{"formula": "Pb5STeSe3", "sg": "Imm2", "xc": "GFN1-xTB (tight binding)", "remark": "doubtful: the cell and its end members may not have kept one structure", "ΔH_mix relative to Pb₅SSe₄ (Immm) and Pb₅STe₄ (Immm) [meV per atom]": 13.48}